Simulation summary

Calculations on orthorhombic RhLiB (space group Fddd) with DFT-r2SCAN yield a volume of 11.9 Å³ per atom. Calculations on tetragonal CoSr₂O₄ (space group I4/mmm) with DFT-r2SCAN yield a volume of 12.6 Å³ per atom. Calculations on tetragonal Pd₂FeLi (space group P4/mmm) with DFT-r2SCAN (remark: the magnetic order is undecided) yield a largest atomic moment of 3.46 μB and a lead of parallel spins over the best other order of -1.6 meV per magnetic atom. With r2SCAN+U, we obtain for cubic MoKO₃ (space group Pm-3m) (remark: the magnetic order is undecided) a net magnetic moment of 0.00 μB per atom. With DFT-PBE, we obtain for cubic RbClO₄ (space group F-43m) a net magnetic moment of 0.00 μB per atom. With DFT-r2SCAN, we obtain for HfMnIr2 (space group Pmmm) a volume of 15.7 Å³ per atom. Calculations on orthorhombic ScSCl (space group Pmmn) with DFT-PBE yield a volume of 27.2 Å³ per atom. With r2SCAN+rVV10, we obtain for wurtzite MnO a formation energy of -1.93 eV per atom. Measurements on MnO (cubic, Fm-3m) find a formation enthalpy of -385 kJ/mol, or -2 eV/atom (298 K).